Computed values

According to DFT-HSE06, a neutral Ir vacancy (site 3 of 3) in La2Ir4AsP3 (P-4m2) (30-atom cell) has a near-Fermi-level density of states (DOS, window half-width ≈ 0.4 eV) of 0.284 states/eV per atom. At the DFT-r2SCAN level, nickel disilicide (Fm-3m) shows a near-Fermi-level density of states (DOS, window half-width ≈ 0.4 eV) of 0.277 states/eV per atom. According to DFT-PBEsol, a germanium atom occupying an indium lattice site (9-fold site) in La5In3O (Fmmm) (site fraction 1/12) (remark: doubtful: the average over energy may be far from the value at the Fermi level itself, and can even change the other way) has a near-Fermi-level density of states (DOS, window half-width ≈ 0.4 eV) of 1.028 states/eV per atom. According to SOGGA, a boron atom occupying a carbon lattice site in SnSi3CGe3 (Pmm2) (site fraction 1/4) has a near-Fermi-level density of states (DOS, window half-width ≈ 0.4 eV) of 0.137 states/eV per atom. According to DFT-r2SCAN, a carbon atom occupying a boron lattice site (6-fold site) in oP10-iron tetraboride (site fraction 1/32) has a near-Fermi-level density of states (DOS, window half-width ≈ 0.4 eV) of 0.227 states/eV per atom. According to DFT-HSE06, a neutral hydrogen interstitial defect in YIr4Ge6 (I-42m) (33-atom supercell) has a near-Fermi-level density of states (DOS, window half-width ≈ 0.4 eV) of 0.196 states/eV per atom. At the N12 level, a tantalum atom occupying a molybdenum lattice site (site 2 of 2) in molybdenum mononitride (P6_3/mmc) (site fraction 1/16) shows a near-Fermi-level density of states (DOS, window half-width ≈ 0.4 eV) of 0.407 states/eV per atom. According to DFT-HSE06, a neutral hydrogen interstitial defect in ZrRhAs (P31m) (27-atom supercell) has a near-Fermi-level density of states (DOS, window half-width ≈ 0.4 eV) of 0.294 states/eV per atom. According to AM05, Hf2MnIr (Fm-3m) (remark: doubtful) has a near-Fermi-level density of states (DOS, window half-width ≈ 0.4 eV) of 0.396 states/eV per atom. According to DFT-HSE06, a niobium atom occupying a molybdenum lattice site (next to 6 Ge and 4 Si) in WMo2Ge3Si3 (Cm) (site fraction 1/6) has a near-Fermi-level density of states (DOS, window half-width ≈ 0.4 eV) of 0.161 states/eV per atom. According to DFT-PBEsol, a neutral silicon monovacancy in Y3AuAl3Si2 (P31m) (27-atom supercell) has a near-Fermi-level density of states (DOS, window half-width ≈ 0.4 eV) of 0.454 states/eV per atom. At the mBEEF level, zirconium digermanide (P2_1/m) shows a near-Fermi-level density of states (DOS, window half-width ≈ 0.4 eV) of 0.279 states/eV per atom. According to DFT-PBEsol, LaWO4 (C2/c) has a near-Fermi-level density of states (DOS, window half-width ≈ 0.4 eV) of 0.441 states/eV per atom. At the AM05 level, P substituting for N in ZrWN (P4/nmm) (1 in 8) shows a near-Fermi-level density of states (DOS, window half-width ≈ 0.4 eV) of 0.849 states/eV per atom. At the rMS-RPBEl level, a neutral indium antisite on the silicon site (site 2 of 3) in La2Pd3InSi4 (P-4m2) (30-atom supercell) shows a near-Fermi-level density of states (DOS, window half-width ≈ 0.4 eV) of 0.341 states/eV per atom. According to DFT-HSE06, a bismuth atom occupying a germanium lattice site (next to 10 Mo) in Mo5Ge3 (C2/c) (site fraction 1/12) has a near-Fermi-level density of states (DOS, window half-width ≈ 0.4 eV) of 0.520 states/eV per atom.